Computed values

the reaction MoH2Cp2* + H* → MoH2(Cp)* + CpH* on Mo/Si-terminated tetragonal MoSi2(110) / harmonic transition-state theory on r2SCAN+rVV10//rev-vdW-DF2 (remark: the same calculation in rev-vdW-DF2 missed its lab check on barriers; only an estimate, as no saddle converged) / log10 of the forward rate constant in site⁻¹ s⁻¹ at 200 °C and unit coverages 1.5 / log10 of the forward rate constant in site⁻¹ s⁻¹ at 300 °C and unit coverages 3.4 / log10 of the forward rate constant in site⁻¹ s⁻¹ at 400 °C and unit coverages 4.7 / log10 of the backward rate constant in site⁻¹ s⁻¹ at 300 °C and unit coverages -1.2